Simulation summary

Compound & Symmetry & System & Method & Calculated min. direct gap [eV] & measured \\
\hline
InGa2As3 & P6_3mc & - & HSE06 & 0.386 & - \\
La2LuAlO6 & C2/m & -3.6% uniaxial deformation along [010] & PBE0@PBE & 6.763 & - \\
ordered In0.25Al0.75Sb & Pmm2 & ε_biax = -1.5% in the (100) plane & PBE+D3(BJ) & 0.958 & - \\
ordered Sc0.5In0.5N & P4/mmm & -0.75% uniaxial deformation along [001] & PBEsol & 0.983 & - \\
Be2MgZn2O5 & Cm & - & HSE06@PBE & 4.193 & - \\
ordered Hf0.5Zr0.5O2 & Pc & - & HSE03 & 5.678 & - \\
ideal β-cristobalite GeO2 & - & - & HSE06@PBE & 4.652 & GeO2 (rutile, P42/mnm): band gap 4.68 eV \\
InAlS3 & R3c & ε_biax = -1% in the (0001) plane & optB86b-vdW & 1.856 & - \\
BaCaZr2O6 & Amm2 & on the lattice of BaSrZr2O6 & PBE0@PBE & 6.335 & - \\
InAl5N6 & Cm & - & HSE06@PBE & 3.959 & - \\
GaSc2N3 & P3m1 & - & PBE & 2.463 & - \\
Bi2VAsO8 & I-4 & +1.6% biaxial strain in the (110) plane & PBE & 2.413 & - \\